Relaxed structures from a DFT study of these cases:
- the reaction Zr(CH3COO)2* + F* + CH3COOH(g) → Zr(CH3COO)3* + HF(g) at a top Zr atom (originally bonded to 6 F; already out on the surface, 6.4 Å from its lattice site) on fluorinated monoclinic ZrO2(-111), with 18.0 F per nm²
- the reaction Zr(CH3COO)3* + F* → Zr vacancy + ZrF(CH3COO)3(g) at a top Zr atom (originally bonded to 6 F; already out on the surface, 6.4 Å from its lattice site) on fluorinated monoclinic ZrO2(-111), with 18.0 F per nm²
- the reaction Zr* + 4 F* → Zr vacancy + ZrF4(g) at a top Zr atom (originally bonded to 6 F; already out on the surface, 6.4 Å from its lattice site) on fluorinated monoclinic ZrO2(-111), with 18.0 F per nm²
- the reaction Zr* + 4 F* + 3 CH3COOH(g) → Zr vacancy + ZrF(CH3COO)3(g) + 3 HF(g) at a top Zr atom (originally bonded to 6 F; already out on the surface, 6.4 Å from its lattice site) on fluorinated monoclinic ZrO2(-111), with 18.0 F per nm²
- a top Zr atom (originally bonded to 6 F; already out on the surface, 6.4 Å from its lattice site) carrying 2 CH3COO (the surface has 2 F fewer) on fluorinated monoclinic ZrO2(-111), with 18.0 F per nm²
- a top Zr atom (originally bonded to 6 F; already out on the surface, 6.4 Å from its lattice site) carrying 3 CH3COO (the surface has 3 F fewer) on fluorinated monoclinic ZrO2(-111), with 18.0 F per nm²

They can include metastable forms and reference structures, such as a clean host or a free molecule. Learned potentials proposed many of the starting structures, and made any amorphous part.

A slab (C6F45H9O54Zr36), relaxed in r2SCAN+rVV10 with the first 48 atoms held:
150
Lattice="11.9703 0 0 -4.9808 11.1149 0 0 0 30" pbc="T T F"
F 9.416 1.998 6.005
F 3.769 5.708 6.004
F -1.879 9.416 6
F 6.556 1.361 6.582
F 0.907 5.067 6.582
F 7.224 8.771 6.582
F 2.499 2.951 6.812
F 8.819 6.657 6.812
F 3.168 10.36 6.813
F -0.054 2.424 6.918
F 6.268 6.127 6.92
F 0.618 9.832 6.919
F 1.662 0.015 7.116
F 7.983 3.722 7.116
F 2.332 7.427 7.116
F 10.669 0.321 7.457
F 5.018 4.027 7.457
F -0.633 7.733 7.457
Zr 9.733 2.516 7.792
Zr 4.082 6.221 7.793
Zr -1.568 9.925 7.79
O 4.276 0.652 7.855
O -1.375 4.358 7.854
O 4.945 8.062 7.856
Zr 6.382 0.217 8.083
Zr 0.73 3.923 8.081
Zr 7.05 7.628 8.082
Zr 3.832 2.529 8.253
Zr -1.818 6.235 8.253
Zr 4.502 9.94 8.254
F 8.421 0.907 8.529
F 2.77 4.612 8.528
F -2.88 8.319 8.529
Zr 0.496 0.382 8.725
Zr 6.815 4.087 8.724
Zr 1.165 7.793 8.724
F 1.828 2.098 8.913
F 8.149 5.802 8.914
F 2.499 9.507 8.915
O 5.924 2.207 8.965
O 0.273 5.912 8.964
O 6.593 9.617 8.966
O -0.662 2.122 9.224
O 5.658 5.827 9.225
O 0.008 9.533 9.225
O 8.57 3.279 9.473
O 2.92 6.984 9.473
O -2.73 10.69 9.473
O 3.856 2.988 10.206
O -1.795 6.648 10.197
O 4.509 10.355 10.204
O 6.663 0.229 10.548
O 1.007 3.933 10.536
O 7.332 7.651 10.515
O 0.237 0.28 10.834
O 0.905 7.717 10.826
O 6.548 4.005 10.856
Zr -0.073 5.702 11.131
Zr 6.231 9.435 11.132
Zr 5.534 2.044 11.174
O 4.251 0.457 11.295
Zr -0.285 2.342 11.342
O 4.916 7.878 11.304
O -1.388 4.154 11.406
Zr 6.045 6.079 11.366
Zr 0.401 9.783 11.382
O 9.668 1.733 11.506
Zr 2.951 7.23 11.459
Zr -2.678 10.952 11.528
Zr 8.599 3.546 11.562
O 4.091 5.451 11.562
O -1.556 9.148 11.598
Zr -2.866 7.569 11.732
Zr 8.429 0.172 11.751
Zr 2.798 3.876 11.789
O 1.849 1.904 12.016
O 8.108 5.627 12.064
O 2.461 9.284 12.126
O 1.714 5.688 12.327
O 7.285 1.966 12.4
O -3.978 9.361 12.381
O -1.135 6.651 12.642
O 4.457 2.915 12.742
O 5.212 10.37 12.685
O -0.317 2.176 13.335
O 6.072 6.415 13.435
O 0.501 10.248 13.453
F 3.446 7.495 13.552
O 8.7 3.717 13.698
O -2.375 11.111 13.677
O 8.105 0.092 13.929
O -3.185 7.369 13.876
O 2.307 3.669 13.978
F 0.913 7.546 13.977
Zr 1.396 1.771 14.093
Zr 7.786 5.513 14.191
Zr 2.211 9.26 14.241
F 6.324 3.886 14.256
F -0.051 5.014 14.277
F -4.745 11.048 14.465
Zr -1.141 6.929 14.595
F 5.657 1.506 14.722
Zr 7.832 2.103 14.661
F 6.366 8.782 14.662
Zr -3.469 9.315 14.674
Zr 5.109 10.762 14.659
Zr 4.356 3.423 14.78
O 3.948 5.391 14.908
Zr 1.819 5.566 14.945
O -1.402 8.89 14.911
Zr -0.709 10.843 15.135
Zr 4.904 7.205 15.218
O 9.709 1.573 15.328
O 4.019 9.217 15.252
F 3.239 1.765 15.392
F -2.467 5.669 15.521
F 6.684 6.163 15.811
F 2.61 7.306 15.781
F 1.034 9.654 15.826
F 0.438 2.103 15.953
F 0.202 6.541 16.116
F -2.722 10.686 16.06
O 7.851 3.639 16.198
F -3.727 8.335 16.315
O 7.399 0.897 16.515
F 1.906 4.462 16.488
F 5.017 3.381 16.589
F 5.939 10.856 16.599
F 4.569 0.205 16.969
F 4.916 7.318 17.111
Zr 10.746 1.778 17.204
C 8.487 3.98 17.245
O 9.649 3.553 17.494
C 7.903 0.534 17.604
H 8.104 5.953 17.862
O 9.017 1.002 18.042
H 2.623 9.635 18.077
H 6.771 4.844 18.151
C 7.854 4.939 18.188
H 1.183 10.634 18.291
C 2.259 10.606 18.432
O 0.062 3.027 18.469
O 0.175 0.861 18.591
H 2.783 1.815 18.645
C 0.713 1.996 18.837
H 8.252 4.793 19.189
C 2.067 2.087 19.43
H 2.55 10.712 19.474
H 2.277 3.099 19.766
H 2.177 1.36 20.232

A slab (C6F45H9O54Zr36), relaxed in r2SCAN+rVV10 with the first 48 atoms held:
150
Lattice="11.9703 0 0 -4.9808 11.1149 0 0 0 30" pbc="T T F"
F 9.416 1.998 6.005
F 3.769 5.708 6.004
F -1.879 9.416 6
F 6.556 1.361 6.582
F 0.907 5.067 6.582
F 7.224 8.771 6.582
F 2.499 2.951 6.812
F 8.819 6.657 6.812
F 3.168 10.36 6.813
F -0.054 2.424 6.918
F 6.268 6.127 6.92
F 0.618 9.832 6.919
F 1.662 0.015 7.116
F 7.983 3.722 7.116
F 2.332 7.427 7.116
F 10.669 0.321 7.457
F 5.018 4.027 7.457
F -0.633 7.733 7.457
Zr 9.733 2.516 7.792
Zr 4.082 6.221 7.793
Zr -1.568 9.925 7.79
O 4.276 0.652 7.855
O -1.375 4.358 7.854
O 4.945 8.062 7.856
Zr 6.382 0.217 8.083
Zr 0.73 3.923 8.081
Zr 7.05 7.628 8.082
Zr 3.832 2.529 8.253
Zr -1.818 6.235 8.253
Zr 4.502 9.94 8.254
F 8.421 0.907 8.529
F 2.77 4.612 8.528
F -2.88 8.319 8.529
Zr 0.496 0.382 8.725
Zr 6.815 4.087 8.724
Zr 1.165 7.793 8.724
F 1.828 2.098 8.913
F 8.149 5.802 8.914
F 2.499 9.507 8.915
O 5.924 2.207 8.965
O 0.273 5.912 8.964
O 6.593 9.617 8.966
O -0.662 2.122 9.224
O 5.658 5.827 9.225
O 0.008 9.533 9.225
O 8.57 3.279 9.473
O 2.92 6.984 9.473
O -2.73 10.69 9.473
O 3.857 2.988 10.206
O -1.795 6.649 10.197
O 4.509 10.356 10.204
O 6.663 0.229 10.547
O 1.007 3.933 10.536
O 7.332 7.65 10.515
O 0.237 0.281 10.834
O 0.905 7.717 10.826
O 6.548 4.005 10.856
Zr -0.074 5.702 11.131
Zr 6.23 9.436 11.132
Zr 5.534 2.044 11.174
O 4.251 0.458 11.295
Zr -0.284 2.342 11.343
O 4.916 7.878 11.304
O -1.388 4.154 11.406
Zr 6.045 6.08 11.365
Zr 0.401 9.784 11.382
O 9.668 1.734 11.507
Zr 2.951 7.23 11.46
Zr -2.678 10.953 11.529
Zr 8.599 3.546 11.562
O 4.091 5.451 11.562
O -1.555 9.149 11.598
Zr -2.866 7.57 11.731
Zr 8.429 0.173 11.751
Zr 2.798 3.875 11.789
O 1.849 1.904 12.017
O 8.108 5.627 12.064
O 2.462 9.284 12.126
O 1.714 5.689 12.327
O 7.285 1.965 12.4
O -3.978 9.361 12.38
O -1.135 6.652 12.641
O 4.458 2.915 12.741
O 5.212 10.37 12.685
O -0.316 2.178 13.336
O 6.072 6.416 13.434
O 0.502 10.248 13.453
F 3.446 7.495 13.553
O 8.7 3.717 13.699
O -2.375 11.111 13.677
O 8.106 0.092 13.929
O -3.185 7.369 13.876
O 2.308 3.669 13.978
F 0.913 7.547 13.976
Zr 1.396 1.772 14.095
Zr 7.786 5.514 14.189
Zr 2.212 9.26 14.241
F 6.324 3.887 14.256
F -0.05 5.015 14.275
F -4.745 11.048 14.464
Zr -1.141 6.929 14.595
F 5.658 1.507 14.722
Zr 7.832 2.103 14.662
F 6.366 8.782 14.662
Zr -3.47 9.315 14.674
Zr 5.109 10.763 14.659
Zr 4.357 3.424 14.78
O 3.948 5.392 14.908
Zr 1.82 5.568 14.944
O -1.402 8.89 14.91
Zr -0.708 10.843 15.135
Zr 4.905 7.205 15.218
O 9.71 1.574 15.328
O 4.02 9.217 15.253
F 3.24 1.765 15.392
F -2.466 5.668 15.52
F 6.686 6.164 15.811
F 2.611 7.306 15.781
F 1.033 9.652 15.826
F 0.441 2.101 15.955
F 0.202 6.543 16.115
F -2.722 10.687 16.06
O 7.85 3.636 16.201
F -3.726 8.334 16.316
O 7.399 0.893 16.513
F 1.904 4.464 16.487
F 5.017 3.382 16.59
F 5.939 10.857 16.599
F 4.571 0.204 16.969
F 4.916 7.317 17.112
Zr 10.745 1.779 17.204
C 8.489 3.982 17.244
O 9.652 3.556 17.491
C 7.904 0.532 17.603
H 8.124 5.956 17.866
O 9.014 1.007 18.042
H 6.776 4.861 18.143
H 2.648 9.632 18.086
C 7.86 4.944 18.186
H 1.191 10.612 18.28
C 2.266 10.6 18.431
O 0.06 3.026 18.472
O 0.164 0.86 18.599
H 2.775 1.859 18.665
C 0.704 1.994 18.849
H 8.251 4.79 19.188
C 2.051 2.083 19.456
H 2.545 10.716 19.475
H 2.24 3.083 19.834
H 2.169 1.325 20.228

A slab (C6F45H9O54Zr36), relaxed in r2SCAN+rVV10 with the first 48 atoms held:
150
Lattice="11.9703 0 0 -4.9808 11.1149 0 0 0 30" pbc="T T F"
F 9.416 1.998 6.005
F 3.769 5.708 6.004
F -1.879 9.416 6
F 6.556 1.361 6.582
F 0.907 5.067 6.582
F 7.224 8.771 6.582
F 2.499 2.951 6.812
F 8.819 6.657 6.812
F 3.168 10.36 6.813
F -0.054 2.424 6.918
F 6.268 6.127 6.92
F 0.618 9.832 6.919
F 1.662 0.015 7.116
F 7.983 3.722 7.116
F 2.332 7.427 7.116
F 10.669 0.321 7.457
F 5.018 4.027 7.457
F -0.633 7.733 7.457
Zr 9.733 2.516 7.792
Zr 4.082 6.221 7.793
Zr -1.568 9.925 7.79
O 4.276 0.652 7.855
O -1.375 4.358 7.854
O 4.945 8.062 7.856
Zr 6.382 0.217 8.083
Zr 0.73 3.923 8.081
Zr 7.05 7.628 8.082
Zr 3.832 2.529 8.253
Zr -1.818 6.235 8.253
Zr 4.502 9.94 8.254
F 8.421 0.907 8.529
F 2.77 4.612 8.528
F -2.88 8.319 8.529
Zr 0.496 0.382 8.725
Zr 6.815 4.087 8.724
Zr 1.165 7.793 8.724
F 1.828 2.098 8.913
F 8.149 5.802 8.914
F 2.499 9.507 8.915
O 5.924 2.207 8.965
O 0.273 5.912 8.964
O 6.593 9.617 8.966
O -0.662 2.122 9.224
O 5.658 5.827 9.225
O 0.008 9.533 9.225
O 8.57 3.279 9.473
O 2.92 6.984 9.473
O -2.73 10.69 9.473
O 3.849 2.974 10.216
O -1.791 6.648 10.192
O 4.511 10.352 10.204
O 6.66 0.227 10.543
O 1.008 3.925 10.549
O 7.323 7.657 10.502
O 0.238 0.292 10.837
O 0.898 7.705 10.826
O 6.546 4.002 10.85
Zr -0.073 5.697 11.133
Zr 6.228 9.436 11.133
Zr 5.533 2.044 11.167
O 4.253 0.463 11.32
Zr 6.034 6.078 11.347
O 4.911 7.878 11.314
Zr -0.277 2.339 11.361
O -1.389 4.151 11.405
Zr 0.401 9.779 11.378
O 9.673 1.737 11.528
O 4.077 5.445 11.536
Zr 2.945 7.221 11.463
Zr -2.683 10.966 11.536
Zr 8.602 3.554 11.56
O -1.557 9.155 11.597
Zr 8.436 0.161 11.744
Zr -2.869 7.577 11.71
Zr 2.8 3.862 11.814
O 8.098 5.645 12.028
O 1.865 1.901 12.051
O 2.452 9.267 12.12
O 1.713 5.669 12.345
O 7.277 1.96 12.394
O -3.988 9.37 12.371
O -1.155 6.636 12.635
O 5.234 10.373 12.692
O 4.517 2.971 12.763
O -0.281 2.231 13.372
O 6.028 6.358 13.425
O 0.498 10.246 13.449
F 3.431 7.473 13.561
O 8.621 3.743 13.677
O -2.419 11.086 13.691
O -3.216 7.377 13.84
O 8.092 0.046 13.869
F 0.907 7.527 13.941
O 2.311 3.657 14.02
Zr 1.38 1.764 14.174
Zr 7.757 5.542 14.153
Zr 2.2 9.245 14.25
F -0.066 5.014 14.282
Zr 7.765 2.06 14.597
F 6.386 3.864 14.575
Zr -1.174 6.896 14.59
F -4.774 11.05 14.579
F 5.65 1.485 14.712
F 6.348 8.766 14.66
Zr -3.483 9.308 14.65
Zr 5.085 10.747 14.677
Zr 4.352 3.421 14.808
O 3.94 5.385 14.933
Zr 1.809 5.589 14.918
O -1.431 8.86 14.865
O 9.705 1.614 15.062
Zr -0.707 10.792 15.11
F 3.285 1.712 15.34
Zr 4.892 7.19 15.252
O 4.006 9.193 15.256
F 9.413 5.686 15.503
F 6.686 6.166 15.817
F 2.603 7.302 15.789
F 0.935 9.491 15.797
F 0.192 6.604 16.091
F -2.686 10.642 16.076
O 0.626 2.027 16.224
O 7.462 0.553 16.315
F 8.245 3.151 16.309
F 8.228 8.346 16.304
F 1.87 4.564 16.519
F 10.661 0.006 16.676
F 4.896 3.314 16.65
F 4.633 0.174 16.933
Zr 10.132 2.129 17.024
O -1.085 4.133 16.993
F 4.9 7.338 17.135
C 7.796 0.371 17.522
C 0.883 1.935 17.494
H 2.827 2.764 17.693
H 2.767 1.017 17.758
H 2.656 9.439 17.933
H -2.493 6.409 18.048
O 8.685 1.089 18.086
C 2.244 1.923 18.063
C -1.718 4.459 18.067
H 1.155 10.33 18.173
O -0.108 1.864 18.269
C 2.231 10.373 18.316
H -0.753 6.328 18.353
O 9.604 3.541 18.646
C -1.707 5.854 18.571
H 2.172 1.961 19.145
H 2.5 10.481 19.362
H -1.932 5.868 19.634

A slab (C6F45H9O54Zr36), relaxed in r2SCAN+rVV10 with the first 48 atoms held:
150
Lattice="11.9703 0 0 -4.9808 11.1149 0 0 0 30" pbc="T T F"
F 9.416 1.998 6.005
F 3.769 5.708 6.004
F -1.879 9.416 6
F 6.556 1.361 6.582
F 0.907 5.067 6.582
F 7.224 8.771 6.582
F 2.499 2.951 6.812
F 8.819 6.657 6.812
F 3.168 10.36 6.813
F -0.054 2.424 6.918
F 6.268 6.127 6.92
F 0.618 9.832 6.919
F 1.662 0.015 7.116
F 7.983 3.722 7.116
F 2.332 7.427 7.116
F 10.669 0.321 7.457
F 5.018 4.027 7.457
F -0.633 7.733 7.457
Zr 9.733 2.516 7.792
Zr 4.082 6.221 7.793
Zr -1.568 9.925 7.79
O 4.276 0.652 7.855
O -1.375 4.358 7.854
O 4.945 8.062 7.856
Zr 6.382 0.217 8.083
Zr 0.73 3.923 8.081
Zr 7.05 7.628 8.082
Zr 3.832 2.529 8.253
Zr -1.818 6.235 8.253
Zr 4.502 9.94 8.254
F 8.421 0.907 8.529
F 2.77 4.612 8.528
F -2.88 8.319 8.529
Zr 0.496 0.382 8.725
Zr 6.815 4.087 8.724
Zr 1.165 7.793 8.724
F 1.828 2.098 8.913
F 8.149 5.802 8.914
F 2.499 9.507 8.915
O 5.924 2.207 8.965
O 0.273 5.912 8.964
O 6.593 9.617 8.966
O -0.662 2.122 9.224
O 5.658 5.827 9.225
O 0.008 9.533 9.225
O 8.57 3.279 9.473
O 2.92 6.984 9.473
O -2.73 10.69 9.473
O 3.852 2.976 10.219
O -1.792 6.648 10.192
O 4.511 10.356 10.206
O 1.01 3.922 10.549
O 7.321 7.657 10.501
O 6.664 0.226 10.55
O 0.238 0.292 10.838
O 6.55 4.006 10.846
O 0.899 7.706 10.828
Zr -0.07 5.696 11.134
Zr 6.227 9.439 11.14
Zr 5.53 2.042 11.167
O 4.252 0.462 11.314
Zr 6.033 6.08 11.343
O 4.91 7.878 11.323
Zr -0.267 2.337 11.366
O -1.388 4.15 11.401
Zr 0.4 9.781 11.379
O 9.672 1.739 11.533
Zr 8.61 3.559 11.537
O 4.083 5.436 11.54
Zr 2.946 7.209 11.461
Zr -2.686 10.971 11.545
O -1.556 9.156 11.596
Zr 8.443 0.156 11.75
Zr -2.863 7.585 11.708
Zr 2.8 3.852 11.826
O 1.873 1.904 12.049
O 8.097 5.647 12.029
O 2.464 9.262 12.119
O 1.709 5.661 12.333
O 7.29 1.971 12.379
O -3.991 9.37 12.367
O -1.155 6.634 12.638
O 5.227 10.381 12.701
O 4.534 2.949 12.777
O -0.283 2.21 13.365
O 6.028 6.368 13.426
O 0.495 10.242 13.445
F 3.393 7.41 13.562
O 8.649 3.755 13.685
O -2.428 11.073 13.697
O -3.205 7.392 13.84
O 8.075 0.054 13.906
O 2.329 3.656 14.039
F 0.896 7.522 13.971
Zr 7.763 5.57 14.142
Zr 1.375 1.762 14.2
Zr 2.208 9.222 14.227
F -0.055 5.015 14.288
Zr 7.82 2.098 14.529
F 6.401 3.886 14.558
Zr -1.172 6.895 14.598
F -4.782 11.042 14.596
F 6.375 8.757 14.67
Zr -3.473 9.318 14.666
Zr 5.076 10.744 14.701
F 5.782 1.46 14.834
Zr 4.38 3.423 14.827
O -1.405 8.859 14.893
O 3.945 5.376 14.966
Zr 1.812 5.575 14.954
O 9.685 1.595 15.146
Zr -0.687 10.79 15.136
Zr 4.901 7.183 15.244
O 4.023 9.14 15.184
F 3.359 1.682 15.299
F 9.41 5.684 15.499
F 6.705 6.17 15.817
F 2.59 7.299 15.809
F 1.023 9.592 15.806
F 0.167 6.577 16.12
F -2.663 10.649 16.089
O 0.77 2.027 16.182
F -3.71 8.345 16.315
F 7.949 2.869 16.432
F 1.847 4.575 16.563
O 8.042 0.28 16.743
F 4.865 3.329 16.678
F 5.68 10.968 16.703
F 4.664 0.156 16.962
O -1.491 3.83 16.991
F 4.917 7.359 17.127
Zr 9.767 1.785 17.242
C 0.821 1.9 17.457
H 2.708 1.053 17.873
H 2.693 2.802 17.878
H 2.581 9.005 17.932
C 3.069 11.049 17.976
O -0.242 1.748 18.114
C 9.949 4.189 18.097
H 9.17 6.139 18.072
C 2.12 1.923 18.171
H -1.044 6.066 18.251
H 1.228 10.078 18.261
C 2.282 9.902 18.478
C -1.98 5.6 18.555
O 8.797 0.61 18.755
O 9.362 3.285 18.775
H 1.956 1.911 19.244
H 2.448 9.769 19.543
H -2.121 5.651 19.632

A slab (C6F45H9O54Zr36), relaxed in r2SCAN+rVV10 with the first 48 atoms held:
150
Lattice="11.9703 0 0 -4.9808 11.1149 0 0 0 30" pbc="T T F"
F 9.416 1.998 6.005
F 3.769 5.708 6.004
F -1.879 9.416 6
F 6.556 1.361 6.582
F 0.907 5.067 6.582
F 7.224 8.771 6.582
F 2.499 2.951 6.812
F 8.819 6.657 6.812
F 3.168 10.36 6.813
F -0.054 2.424 6.918
F 6.268 6.127 6.92
F 0.618 9.832 6.919
F 1.662 0.015 7.116
F 7.983 3.722 7.116
F 2.332 7.427 7.116
F 10.669 0.321 7.457
F 5.018 4.027 7.457
F -0.633 7.733 7.457
Zr 9.733 2.516 7.792
Zr 4.082 6.221 7.793
Zr -1.568 9.925 7.79
O 4.276 0.652 7.855
O -1.375 4.358 7.854
O 4.945 8.062 7.856
Zr 6.382 0.217 8.083
Zr 0.73 3.923 8.081
Zr 7.05 7.628 8.082
Zr 3.832 2.529 8.253
Zr -1.818 6.235 8.253
Zr 4.502 9.94 8.254
F 8.421 0.907 8.529
F 2.77 4.612 8.528
F -2.88 8.319 8.529
Zr 0.496 0.382 8.725
Zr 6.815 4.087 8.724
Zr 1.165 7.793 8.724
F 1.828 2.098 8.913
F 8.149 5.802 8.914
F 2.499 9.507 8.915
O 5.924 2.207 8.965
O 0.273 5.912 8.964
O 6.593 9.617 8.966
O -0.662 2.122 9.224
O 5.658 5.827 9.225
O 0.008 9.533 9.225
O 8.57 3.279 9.473
O 2.92 6.984 9.473
O -2.73 10.69 9.473
O 3.849 2.965 10.203
O -1.811 6.643 10.216
O 4.532 10.382 10.2
O 6.671 0.244 10.538
O 1.013 3.944 10.549
O 7.327 7.647 10.557
O 0.224 0.299 10.827
O 6.545 4.009 10.826
O 0.89 7.692 10.84
Zr 5.556 2.02 11.141
Zr -0.11 5.738 11.166
Zr 6.206 9.446 11.177
O 4.252 0.446 11.263
Zr -0.276 2.359 11.282
O -1.403 4.162 11.337
O 4.898 7.871 11.274
Zr 0.392 9.775 11.339
Zr 6.035 6.085 11.368
O 9.75 1.762 11.533
Zr 8.601 3.558 11.488
Zr 2.96 7.25 11.523
Zr -2.68 10.944 11.524
O 4.078 5.429 11.622
O -1.573 9.131 11.565
Zr 8.464 0.176 11.761
Zr 2.799 3.836 11.802
Zr -2.868 7.571 11.796
O 2.459 9.295 12.016
O 1.775 1.872 12.075
O 8.076 5.598 12.096
O 7.36 2.01 12.35
O 1.664 5.683 12.413
O -3.979 9.391 12.37
O 4.469 2.827 12.686
O -1.135 6.63 12.732
O 5.157 10.322 12.731
F -0.09 2.818 13.331
O 6.07 6.562 13.43
O 0.462 10.114 13.396
F 8.879 3.789 13.633
O -2.273 11.106 13.64
O 3.245 7.441 13.67
O 3.076 11.113 13.83
O 2.471 3.728 13.948
O -3.221 7.463 13.921
Zr 2.186 9.274 14.124
O 0.149 0.182 14.239
Zr 1.492 1.666 14.185
O 6.48 3.88 14.217
Zr 7.668 5.515 14.209
F 9.847 1.752 14.28
F 0.801 7.588 14.391
Zr 2.114 5.715 14.589
Zr -3.564 9.508 14.632
Zr 7.649 2.044 14.654
Zr 4.607 3.349 14.677
F 0.083 5.296 14.724
Zr -1.267 7.034 14.739
F 6.253 8.935 14.727
Zr 5.161 10.957 14.762
O 5.745 1.455 14.886
O 4.149 5.326 14.998
O -1.479 9.006 15.011
Zr -0.615 10.915 15.141
Zr 4.889 7.201 15.199
F 3.301 1.77 15.295
F 9.395 5.543 15.39
F 3.966 9.277 15.37
F 0.688 2.545 15.844
F 1.183 9.859 15.797
F 6.684 6.189 15.859
F 2.739 7.145 16.003
F -2.966 11.013 15.969
F 8.565 0.7 16.054
F 8.059 3.257 16.132
F -3.81 8.58 16.325
F 1.871 4.764 16.523
O 11.055 0.189 16.674
O 4.679 3.304 16.844
O -0.805 6.727 16.827
F 4.403 0.054 17.047
F 5.11 7.684 17.039
C -1.259 5.791 17.545
O -0.675 4.664 17.638
C 11.65 0.394 17.757
C 4.119 2.805 17.847
Zr 0.939 3.382 17.783
O 2.853 2.622 17.896
H -3.018 6.901 18.031
H 8.801 5.117 18.122
O -0.012 1.576 18.157
C -2.522 5.975 18.312
H 6.473 9.478 18.378
H -3.864 10.149 18.402
C 7.055 10.363 18.622
H 5.968 2.656 18.892
C 4.921 2.407 19.034
H 4.806 1.329 19.161
H -2.284 5.978 19.379
F 1.163 4.044 19.559
H 6.974 10.637 19.672
H 4.517 2.894 19.923

A slab (C6F45H9O54Zr36), relaxed in r2SCAN+rVV10 with the first 48 atoms held:
150
Lattice="11.9703 0 0 -4.9808 11.1149 0 0 0 30" pbc="T T F"
F 9.416 1.998 6.005
F 3.769 5.708 6.004
F -1.879 9.416 6
F 6.556 1.361 6.582
F 0.907 5.067 6.582
F 7.224 8.771 6.582
F 2.499 2.951 6.812
F 8.819 6.657 6.812
F 3.168 10.36 6.813
F -0.054 2.424 6.918
F 6.268 6.127 6.92
F 0.618 9.832 6.919
F 1.662 0.015 7.116
F 7.983 3.722 7.116
F 2.332 7.427 7.116
F 10.669 0.321 7.457
F 5.018 4.027 7.457
F -0.633 7.733 7.457
Zr 9.733 2.516 7.792
Zr 4.082 6.221 7.793
Zr -1.568 9.925 7.79
O 4.276 0.652 7.855
O -1.375 4.358 7.854
O 4.945 8.062 7.856
Zr 6.382 0.217 8.083
Zr 0.73 3.923 8.081
Zr 7.05 7.628 8.082
Zr 3.832 2.529 8.253
Zr -1.818 6.235 8.253
Zr 4.502 9.94 8.254
F 8.421 0.907 8.529
F 2.77 4.612 8.528
F -2.88 8.319 8.529
Zr 0.496 0.382 8.725
Zr 6.815 4.087 8.724
Zr 1.165 7.793 8.724
F 1.828 2.098 8.913
F 8.149 5.802 8.914
F 2.499 9.507 8.915
O 5.924 2.207 8.965
O 0.273 5.912 8.964
O 6.593 9.617 8.966
O -0.662 2.122 9.224
O 5.658 5.827 9.225
O 0.008 9.533 9.225
O 8.57 3.279 9.473
O 2.92 6.984 9.473
O -2.73 10.69 9.473
O 3.843 2.954 10.206
O -1.812 6.642 10.206
O 4.528 10.403 10.198
O 6.67 0.236 10.542
O 1.001 3.944 10.53
O 7.335 7.633 10.552
O 0.223 0.303 10.832
O 6.554 4.008 10.818
O 0.896 7.701 10.844
Zr 5.547 2.025 11.14
Zr -0.108 5.735 11.152
Zr 6.22 9.44 11.158
O 4.252 0.465 11.299
Zr -0.252 2.355 11.296
Zr 6.03 6.07 11.332
O 4.909 7.869 11.255
O -1.398 4.15 11.358
Zr 0.392 9.782 11.355
Zr 8.618 3.54 11.487
Zr 2.966 7.247 11.509
O 9.755 1.746 11.622
O 4.068 5.441 11.57
O -1.572 9.151 11.574
Zr -2.693 10.984 11.563
Zr 8.458 0.15 11.781
Zr 2.797 3.833 11.809
Zr -2.851 7.587 11.78
O 1.752 1.915 12.083
O 8.083 5.566 12.108
O 2.472 9.307 12.053
O 7.346 2 12.33
O 1.667 5.662 12.379
O -3.971 9.399 12.361
O 4.541 2.96 12.692
O -1.168 6.615 12.696
O 5.141 10.28 12.694
F -0.209 2.688 13.384
O 6.035 6.461 13.403
O 0.483 10.113 13.407
O 3.282 7.413 13.627
O 2.708 0.048 13.659
F 8.846 3.719 13.695
O -3.237 7.438 13.902
O 8.082 0.021 13.971
O 2.449 3.72 13.953
Zr 7.697 5.546 14.189
F 0.775 7.561 14.157
Zr 2.169 9.221 14.158
O 0.185 0.123 14.292
Zr 1.443 1.735 14.341
Zr 7.539 2.019 14.614
O 6.553 3.877 14.559
F 0.036 5.253 14.606
Zr 2.055 5.72 14.571
F 6.292 8.835 14.625
Zr -3.534 9.49 14.646
O 5.635 1.426 14.702
Zr 4.567 3.353 14.729
Zr -1.27 6.996 14.72
Zr 5.253 10.892 14.721
F 9.726 1.718 14.831
O -1.464 8.975 14.932
O 4.101 5.355 14.994
Zr 4.89 7.184 15.082
Zr -0.656 10.918 15.133
F 3.999 9.218 15.305
F 3.285 1.827 15.414
F 9.374 5.562 15.469
F 6.712 6.33 15.804
F 1.166 9.811 15.819
F 2.543 7.333 15.875
F 0.696 2.392 15.954
F -2.812 10.917 15.989
F -3.79 8.552 16.316
F 1.851 4.905 16.445
F 7.739 1.894 16.512
O -0.401 6.923 16.621
F 5.613 10.701 16.593
O 4.802 3.364 16.833
F 4.513 0.123 17.029
O 4.875 7.417 17.125
C -0.189 7.25 17.831
C 4.419 3.048 17.993
C 4.034 7.328 18.083
H -2.015 8.331 18.053
H -0.552 9.294 18.156
H 2.858 9.034 18.294
H 6.249 2.031 18.4
O 3.257 3.341 18.409
O 3.504 6.235 18.372
C -0.998 8.337 18.446
O 0.712 6.687 18.505
F 0.225 3.882 18.57
Zr 1.844 4.869 18.625
C 3.697 8.573 18.827
H 4.528 9.275 18.804
C 5.352 2.351 18.919
H 4.834 1.502 19.364
H -0.985 8.26 19.529
H 5.605 3.041 19.728
H 3.373 8.346 19.84
F 2.055 4.98 20.516
